crystal  space group  case  method  remark  electron affinity (EA) [eV]  measured
GaInNAs  R3m, No. 160  (11-20) facet, 9.3-Å-thick slab  PBEsol  -  4.48  -
Zn2KRbP2  P-3m1, No. 164  (11-20) facet, 6.1-Å-thick slab  LDA  -  2.71  -
ZrHf4Se8Te2  -  2D sheet  LDA  -  5.24  -
HgGeSe  Pmn21  (110) surface, 9.9 Å film  LDA  -  4.50  -
Ag4SiO4  P42/n, No. 86  (001) facet, 4.6-Å-thick slab  HSE06  -  4.91  -
Si4C3Ge  Pmc21, No. 26  (010) facet, 11.3-Å-thick slab  HSE12  -  4.36  -
BaCaPb  P4/nmm  (101) surface, 8.9 Å film  rev-vdW-DF2  -  3.59  -
SnO2  P-3m1, No. 164  2D sheet, 1 ML  r2SCAN+D3(BJ)  -  5.34  SnO2 (P42/mnm): electron affinity = 4.9 eV
Al2Mg2S2Se3  P-3m1, No. 164  2D sheet, N = 2 layers  r2SCAN+rVV10  -  3.01  -
cubic SnCa2  Fm-3m, No. 225  (111) facet, 8.6-Å-thick slab  r2SCAN  -  2.00  -
TbKS2  R-3m, No. 166  (11-20) facet, 8.0-Å-thick slab  HSE06  -  1.90  -
Bi2O2BrI  P4mm, No. 99  2D sheet, N = 2 layers  HSE06+D3(BJ)  doubtful  4.86  -
beta-PbO2  P42/mnm  (100) surface, 5.0 Å film  N12  -  6.78  -
Cs2SeCl6  Fm-3m, No. 225  (110) facet, 14.5-Å-thick slab  LDA  -  4.21  -
Zn4SSe3  P3m1  (11-20) surface, 5.9 Å film  r2SCAN  -  3.33  -
Cd4MgSe2Te3  R3m, No. 160  (11-20) facet, 8.9-Å-thick slab  PBEsol  -  4.05  -